## HfO₂, (100)-oriented slab, roughly 9 Å in thickness, outermost Hf sites occupied by Ti
hybrid DFT (HSE06) results
ionization potential: 6.71 eV

## InAlO3 (space group R3c)
DFT-PBEsol results
remark: without LO-TO splitting
ω_max(Γ): 676 cm^-1

## TiPdSi₂ (010) surface (space group P2₁/m, #11), film 5.3 angstroms in thickness
DFT (LDA) results
N(E) within ~0.2 eV of EF: 0.653 states/eV per atom

## ordered Ta₀.₅Nb₁.₅O₅ (space group Pm, #6)
DFT-PBEsol results
computed bandgap energy: 2.51 eV